Calculated properties

Cl6 Mn2 Pb1 (P-31m, trigonal), -2% uniaxial strain along [0001]
functional: HSE06
maximum site-projected spin moment: 4.556 μ_B

Sb1 Sc2 Te1 (R-3m, rhombohedral)
functional: PBEsol
calculated band gap: 0.00 eV

As4 Ge1 S8 (F-43m, cubic), at 4.5 GPa
functional: HSE06+BSE
median energy of optical excitations: 4.064 eV

Al1 Na1 Se2 (I-42d, tetragonal), +1.6% uniaxial strain along [110], other dimensions held
functional: HSE06+BSE
refractive index at 589 nm including excitonic effects: 2.451

YSc2ZnN (P4/mmm)
functional: r²SCAN
near-Fermi-level density of states (DOS, window half-width ≈ 0.2 eV): 0.683 states/eV per atom
arithmetic mean of the Voigt and Reuss shear moduli: 73.59 GPa
Hill-averaged Young's modulus: 178.0 GPa
elastic tensor component C11: 189.8 GPa
elastic tensor component C12: 78.90 GPa
elastic tensor component C13: 40.63 GPa

Ir1 Mo1 Ru5 W1 (Amm2, orthorhombic)
functional: r²SCAN
volume: 14.1 Å³/atom

Co1 Ru1 Zr4 (I422, tetragonal)
functional: PET-OMat-S (machine-learned potential)
arithmetic mean of the Voigt and Reuss shear moduli: 18.10 GPa
Hill-averaged Young's modulus: 51.65 GPa
elastic tensor component C11: 154.7 GPa
elastic tensor component C12: 133.9 GPa
elastic tensor component C13: 86.60 GPa
elastic tensor component C33: 150.7 GPa

Ca1 Ni2 Sb2 (C2/m, monoclinic)
functional: r²SCAN
volume: 20.2 Å³/atom

VPt3Se6Te2 (P3m1), +2% uniaxial strain along [11-20], other dimensions held
functional: r²SCAN+D3(BJ)
⟨dNN⟩: 2.566 Å
shortest Te–neighbor distance in the first coordination shell: 2.649 Å
maximum first-shell bond length around tellurium: 2.659 Å

C1 Ga1 V3 (Pm-3m, cubic), on the lattice of Ti3GaC
functional: PBEsol
near-Fermi-level density of states (DOS, window half-width ≈ 0.2 eV): 1.134 states/eV per atom
spin polarisation in the vicinity of the Fermi level: 11.57 %
arithmetic mean of the Voigt and Reuss shear moduli: 43.30 GPa
Hill-averaged Young's modulus: 114.8 GPa
elastic tensor component C11: 184.6 GPa
elastic tensor component C12: 72.71 GPa

HfSi (P63/mmc)
functional: MACE-MPA-0 (machine-learned potential)
E − E(Pnma): 718.5 meV/atom

Al1 Ni4 Ru3 (Pmmm, orthorhombic)
functional: r²SCAN
cell parameter a: 3.637 Å
b-axis lattice constant: 3.639 Å
lattice parameter c: 7.261 Å
ρ: 9.762 g/cm3
⟨dNN⟩: 2.564 Å
shortest Al–neighbor distance in the first coordination shell: 2.571 Å